{"compound": "near-interfacial V_O defect with one F atom added, a-HfO2 on a-InGaZn4O7", "system": "d_int = 1.8 Å (in a-HfO2, from interface #1)", "method": "DFT (r2SCAN)", "remark": "one site in one model; the defect moves or rebonds away from this site; a lower structure may be missing; not checked against measurements", "binding energy (positive if bound) relative to interstitial F 4.1 Å into the amorphous HfO2 (Fermi level at the VBM of amorphous InGaZn4O7) [eV]": -1.00, "binding energy (positive if bound) relative to interstitial F 4.1 Å into the amorphous HfO2 (Fermi level at mid-gap of amorphous InGaZn4O7) [eV]": 0.13, "binding energy (positive if bound) relative to interstitial F 4.1 Å into the amorphous HfO2 (Fermi level at the CBM of amorphous InGaZn4O7) [eV]": 0.13}